Simulation summary

## TaNi5 (C2/m), (100) surface, 11.4 Å film
HSE12s results
WF: 4.42 eV

## tetragonal GdPt2Ge2 (P4/nmm), neutral missing platinum atom (v_Pt) (4-fold site), 30 atoms per supercell, pure elements as reference
PET-OMat-S (machine-learned potential) results
formation enthalpy: 1.25 eV

## Ta2PtPd4 (C2/m), (001) surface, 12.6 Å film
HSEsol+SOC results
WF: 4.73 eV

## L12 MnNi3, ruthenium dopant on a nickel site (Ru_Ni), sublattice concentration 1/24
r2SCAN results
remark: doubtful
energy of substitution: 0.86 eV

## cubic AuInSb (F-43m), (110)-oriented surface, 7.1 Å thick film
r2SCAN+SOC results
remark: doubtful: it includes the strain energy of another functional's geometry
surface energy per unit area: 0.36 J m⁻²

## rhombohedral cadmium(II) bromide (R-3m), freestanding sheet, 3 layers thick
HSE12s results
electron effective mass: 0.30 m_0

## tetragonal CaIn6Sn (P4/mmm), neutral missing indium atom (v_In) (site 1 of 2), 32-atom simulation cell
r2SCAN results
mean outward displacement of first-shell atoms from the defect site: -0.047 angstrom
maximum host-atom displacement Δr_max: 0.369 angstrom

## tetragonal V5Cr4Ni (P4/mmm)
PET-OMat-S (machine-learned potential) results
formation energy per atom: -0.08 eV/atom

## MoO2 (R3m)
rev-vdW-DF2 results
computed largest spacing between adjacent energy levels near the Fermi level: 0.596 eV
computed ε(lowest unoccupied) − ε(highest occupied): 0.596 eV

## rhombohedral Pt3Te8 (R-3), neutral interstitial hydrogen atom (H_i), 33-atom simulation cell
r2SCAN results
D(E) averaged from about 0.4 eV below to about 0.4 eV above E_F: 0.424 states/eV per atom

## Sn5Ge9 (Imm2), Sb substituting for Sn (site 3 of 5), 1 in 10
r2SCAN results
unit-cell edge length a: 4.262 angstrom
b lattice parameter: 4.265 angstrom
c-axis length: 42.13 angstrom
mean distance between the dopant and its 4 nearest neighbours: 2.682 angstrom
volume change per atom: 0.944 %

## Ca4Pd2Au (R-3m), (0001) surface, 8.1 Å film
r2SCAN+SOC results
WF: 2.56 eV

## tetragonal YCuBi2 (P4/nmm), (100)-oriented surface, 9.0 Å thick film
LDA results
WF: 4.15 eV

## Mo3InS3 (P63/m), neutral In interstitial, 28-atom cell
HSE06 results
computed ε(lowest unoccupied) − ε(highest occupied): 0.000 eV

## Mg4Pt2AgPd5 (C2/m)
HISS results
D(E) averaged from about 0.4 eV below to about 0.4 eV above E_F: 0.253 states/eV per atom

## rhombohedral CaZnPH (R-3m)
r2SCAN results
volume: 16.6 Å3/atom